{"compound": "diffusion of the interstitial H along the coincidence interface of tetragonal MoSi2(110) with Ti-terminated TiN(111)", "system": "matched at 4:9 surface cells, rotated by 0.1°, TiN strained by 0.9% and 0.6%", "method": "DFT (PBEsol)", "remark": "the same calculation in r2SCAN missed its lab check; an idealized interface", "migration barrier along [-111] [eV]": 0.99, "migration activation energy in-plane, at right angles to [-111] [eV]": 0.99, "lowest-direction migration energy relative to bulk [eV]": 0.56, "migration barrier in the easiest direction minus the bulk's, plus the segregation energy [eV]": -0.69}
{"compound": "amorphous In-Ga-Zn oxide (In:Ga:Zn = 1:4:1)", "system": "O atom (bonded to 2 Ga and 1 Zn; 3.77 Å from the defect) at an O vacancy holding two H (charge +2; as one H on metal and a hydroxyl; the missing O was bonded to 2 Ga and 1 Zn; nearest metals Ga at 1.9 Å, Ga at 2.2 Å, Zn at 2.6 Å, Ga at 3.0 Å and Ga at 3.6 Å)", "method": "HSE06 on r2SCAN geometries", "remark": "such values missed their lab check; a learned potential made the glass", "¹⁷O C_Q [MHz]": 5.47}
{"compound": "hydroxylated α-Al2O3(0001), with 5.1 terminal OH and 5.1 bridging OH per nm²", "system": "reaction O-H* + SiH2Cl2 → O-SiH2Cl* + HCl (first ligand exchange), 1.37 nm² cell", "method": "HSE06-D3(BJ)//r2SCAN+rVV10", "computed energy gap of the unreacted thin slab including surface states [eV]": 6.73, "energy of the slab's highest occupied state with respect to vacuum prior to reaction [eV]": -8.36, "energy of the slab's lowest unoccupied state relative to the vacuum level before reaction [eV]": -1.63, "computed thin-slab band gap including surface states after the reaction and removal of any gaseous product [eV]": 6.76, "top of the slab's occupied states referenced to vacuum after the step once any gaseous product has left [eV]": -8.32, "E_LUMO − E_vac of the slab after reaction, with any gaseous byproduct removed [eV]": -1.56}
{"compound": "amorphous In-Ga-Zn oxide (In:Ga:Zn = 2:3:1)", "system": "O atom (bonded to 4 In; 2.95 Å from the defect) at an O vacancy holding two H (charge +2; as one H on metal and a hydroxyl; the missing O was bonded to 1 In and 2 Ga; nearest metals Ga at 1.9 Å, In at 1.9 Å, Ga at 3.1 Å, Ga at 3.2 Å and Ga at 3.6 Å)", "method": "r2SCAN meta-GGA", "remark": "such values missed their lab check; a learned potential made the glass; includes a lasting rearrangement of the glass", "¹⁷O C_Q [MHz]": 1.82, "EFG asymmetry parameter η": 0.49}
{"compound": "corundum-type Ga₂O₃", "system": "fluorine interstitial (Fᵢ), charge -1, no free-carrier scattering, 1e20 defects/cm³", "method": "r2SCAN + T-matrix and Boltzmann transport", "remark": "this method missed its lab check on dopants that give free carriers; the defect's scattering is probably a little low", "average defect scattering rate of 1.5 THz phonons from the force-constant difference alone [ns⁻¹]": 0.63, "average defect scattering rate of 2 THz phonons from the force-constant difference alone [ns⁻¹]": 1.9, "average defect scattering rate of 3 THz phonons from the force-constant difference alone [ns⁻¹]": 11, "average defect scattering rate of 4 THz phonons from the force-constant difference alone [ns⁻¹]": 50, "average defect scattering rate of 6 THz phonons from the force-constant difference alone [ns⁻¹]": 65, "average defect scattering rate of 8 THz phonons from the force-constant difference alone [ns⁻¹]": 96}
{"compound": "a shorted capacitor of wurtzite Zn0.67Mg0.33O (0001) between Zr(0001) electrodes", "system": "8 cation planes thick, ordered alloy with zigzag chains of the rarer cation, hcp Zr strained to fit the film, single domain", "method": "PBEsol on r2SCAN+rVV10 geometries", "remark": "the same calculation in HSE06 missed its lab check; an interface reacted; carriers spilled into the film in r2SCAN+rVV10, so barriers and fields reflect a pinned band edge, not the interface", "electron Schottky barrier height with polarization pointing away from the interface [eV]": -0.90, "electron barrier height for polarization directed toward the interface [eV]": -0.20, "hole barrier height for polarization directed away from the interface [eV]": 2.51, "hole Schottky barrier height with polarization pointing toward the interface [eV]": 1.81}
{"compound": "breaking of the Mo-O bond in a cluster model of MoO₃, MoO₂(OH)-OMoO₂OH, on reaction with OH⁻ in the aqueous phase", "system": "no further explicit waters, etchant at 1 mol/L, hydrolysis", "method": "LC-ωPBE-D3(BJ)/SMD//B3LYP-D4", "remark": "this method missed its lab check; the change with temperature is unreliable; the metal has fewer neighbors than in many solids, so may react far more easily than its film; the metal may hold too few waters; with so few waters the barrier may be far off; ωB97M-V's barriers on metals are below measured ones; forms with a further bridge, which can be much lower, were left out", "log10 of the pseudo-first-order Eyring rate constant per bond in s⁻¹ at 80 °C and 1 mol/L etchant": 9.5}
{"compound": "Zr segregated at the Σ3 (112)[1-10] symmetric tilt grain boundary in fcc Rh", "system": "substituting for Rh 0.5 Å from the boundary plane, one solute atom per 0.71 nm²", "method": "r2SCAN meta-GGA", "remark": "this method missed its lab check", "solute binding energy relative to a substitutional site in bulk Rh, negative if bound [eV]": -0.07}
{"compound": "wurtzite AlN", "space_group": "P63mc", "system": "Li on Al's site next to O on N's site, charge 0, spin 1/2, about Cs symmetry, nucleus: O with 3 Al at 1.86 to 1.88 Å and 1 Li at 2.03 Å, part of the defect, 3.42 Å from the atom with the most spin", "method": "HSE06 hybrid DFT", "isotropic hyperfine parameter a for ¹⁷O [MHz]": -0.11, "anisotropic part b of the ¹⁷O hyperfine interaction (A∥ = a_iso + 2b) [MHz]": -0.64, "¹⁷O NQCC [MHz]": 2.51, "EFG asymmetry parameter η": 0.00, "net spin within the atom's Voronoi cell [electrons]": 0.002, "local p-channel spin population (PAW-sphere projection) [electrons]": 0.002}
{"compound": "a single Al adatom at an A step (with a square microfacet), with Zn in every second site of its edge, of Al(111)", "method": "transition-state theory on r2SCAN+rVV10", "remark": "this method missed its lab check on barriers; the adatom is metastable, as it's lower once it enters or rearranges the surface; the added element's arrangement is assumed; only a scale, as the barrier is under 3 kT", "per-path rate constant for adatom hopping on the terrace at 25 °C [s⁻¹]": 9.3e+11, "per-path rate constant for adatom hopping on the terrace at 100 °C [s⁻¹]": 1.2e+12, "per-path rate constant for adatom hopping on the terrace at 250 °C [s⁻¹]": 1.5e+12, "per-path rate constant for adatom hopping on the terrace at 400 °C [s⁻¹]": 1.7e+12}
{"compound": "amorphous Ga-Zn-O with Ga:Zn = 1:2", "system": "O atom (bonded to 4 Zn; 3.56 Å from the defect) at interstitial H (charge -1; as a hydroxyl; nearest metals Zn at 2.4 Å, Zn at 2.5 Å, Ga at 2.6 Å, Zn at 2.7 Å and Ga at 3.2 Å)", "method": "HSE06 on r2SCAN geometries", "remark": "such values missed their lab check; a learned potential made the glass; the structure isn't a minimum in HSE06; metals trap two of the electrons, and in HSE06 such forms are almost never as stable as charge +1; includes a lasting rearrangement of the glass", "¹⁷O C_Q [MHz]": -1.76}
{"compound": "hafnon (HfO₄Si)", "system": "substitutional nitrogen impurity at the oxygen site paired with silicon on the hafnium site (N_O–Si_Hf), charge -2, spin 1/2, about C1 symmetry, nucleus: Hf with 7 O at 2.12 to 2.29 Å and 1 N at 2.15 Å, 3.05 Å from the atom with the most spin", "method": "r2SCAN on HSE06 geometries", "net spin within the atom's Voronoi cell [electrons]": 0.003}
{"compound": "m-HfO₂", "system": "substitutional carbon impurity at the oxygen site paired with a substitutional lanthanum impurity at the hafnium site (C_O–La_Hf), charge 0, at a 4-fold site of O, C1 symmetry, local vibrational mode: the 2nd highest of 2, an asymmetric Hf-C-Hf stretch", "method": "r2SCAN meta-GGA", "remark": "its lab check passed, but had no case like this; may lie within the host's longitudinal optical band", "wave number within the harmonic approximation [1/cm]": 831}
{"compound": "Mn substitution for Si at the (113) TB of C54 TiSi₂", "system": "substituting for Si 1.8 Å from the boundary plane, one solute atom per 0.72 nm², with a the shortest axis and c the longest", "method": "r2SCAN meta-GGA", "remark": "not checked against measurements", "solute binding energy relative to a substitutional site in bulk TiSi₂, negative if bound [eV]": -0.74}
{"compound": "cubic SeZn", "system": "substitutional lead impurity at the zinc site (Pb_Zn), charge +2, atom: Zn with 4 Se at 2.42 to 2.53 Å, 4.1 Å from the defect", "method": "HSE06 ΔSCF on r2SCAN geometries", "remark": "such values missed their lab check, which had only other elements", "Zn 2p core-level binding energy shift from the defect-free crystal [eV]": 0.74}
{"compound": "amorphous In-Ga-O with In:Ga = 2:1", "system": "O atom (bonded to 3 In and 1 Ga at 1.95 to 2.30 Å), defect-free, quenched sample 4", "method": "HSE06 on r2SCAN geometries", "remark": "such values missed their lab check; a learned potential made the glass", "¹⁷O C_Q [MHz]": 2.86}
{"compound": "F-43m BP with [S_P] = 1.3×10²¹ cm⁻³ (3.12% of P sites)", "system": "periodic array of neutral dopants, at the undoped r2SCAN lattice, no spin-orbit coupling", "method": "LAK on r2SCAN geometries", "remark": "the same calculation in HSE06 missed its lab check", "rigid-band electron optical effective mass of the undoped host at equal carrier density [mₑ]": 0.416, "unscreened plasmon energy of the undoped host at matched electron density in the rigid-band approximation (RBA) [eV]": 2.11}
{"compound": "substitutional fluorine impurity (F_O) in amorphous In-Ga-Zn-O of composition In:Ga:Zn = 2:1:2", "system": "at an O site originally bonded to Zn at 2.03 Å, Zn at 2.08 Å, In at 2.11 Å, In at 2.25 Å", "method": "HSE06 hybrid DFT", "remark": "a learned potential made the glass; not checked against measurements; one site in one model; includes a lasting rearrangement of the glass", "Fermi level, counted upwards from the conduction band minimum, at which the ion takes two electrons and parts into a neutral O vacancy and a distant ion (charge +1) [eV]": 0.68}
{"compound": "layered h-AlN (constrained flat) with 12.5 cat.% Ca and charge-compensating nitrogen vacancies (4.17% of N sites)", "system": "stress-free, one quasi-random Al42Ca6N46 cell", "method": "r2SCAN+rVV10", "effective coordination number of Al": 4.3, "mean bond length of aluminum atoms [Å]": 1.943, "effective coordination number of Ca": 3.9, "mean bond length of calcium atoms [Å]": 2.213, "effective coordination number of N": 4.2, "mean bond length of nitrogen atoms [Å]": 1.953}
{"compound": "silanol-terminated SiO₂(101) in the α-cristobalite structure, α_OH = 4.9 OH/nm² (single silanols only)", "system": "reaction O-H* + Cr(acac)3 → O-Cr(acac)2* + Hacac (first ligand exchange), 1.63 nm² cell", "method": "rev-vdW-DF2//r2SCAN+rVV10", "remark": "not checked against measurements", "energy cost of desorbing the gaseous product from the surface [eV]": 1.21}
{"compound": "clean w-ZnO(10-10)", "system": "etch step *ZnCl + HCl(g) → *ZnCl-Cl + H (on 1 O), where Cl is shared with Zn (HCl splitting its H-Cl bond; once the site has reacted with 1 HCl), 1.34 nm² cell", "method": "r2SCAN+rVV10", "length of the newly formed Zn–Cl bond in the product [Å]": 2.67}
{"compound": "SiH₂Cl₂ adsorbed on the Si-terminated (112) surface of tetragonal WSi₂ precovered with Si at 14.5 nm⁻²", "system": "1.24 nm² cell", "method": "rev-vdW-DF2", "remark": "the surface itself rearranges; the layer rearranges into a lower form than its reference; an adsorbed state may be short-lived; the search may have missed a lower arrangement of the layer", "longest intra-adsorbate Cl-Si bond length [Å]": 2.06, "longest intra-adsorbate Si-H bond length [Å]": 1.49}
{"compound": "initially bare MgO(100), then modified (O replaced by 2 Cl: 0.7 per nm²)", "system": "recoil ejection of Cl from the surface, kick along the outward normal to the Cl atom, which has 2 Cl-Mg bonds to the surface and is outermost, 1.41 nm² cell at 0 K", "method": "RPBE on r2SCAN geometries", "remark": "not checked against measurements", "unrelaxed binding energy of Cl (cost of removal as a neutral atom, all atoms fixed) [eV]": 4.93}
{"compound": "slab of hexagonal wurtzite Al₀.₈₆B₀.₁₄N(0001) in contact on both sides with the (0001) surface of short-circuited titanium electrodes", "system": "8 cation planes thick, ordered alloy with zigzag chains of the rarer cation, hcp Ti strained to fit the film, single domain", "method": "r2SCAN+rVV10", "remark": "not checked against measurements", "average out-of-plane polar displacement of cations relative to anions in the bulk [Å]": 0.56}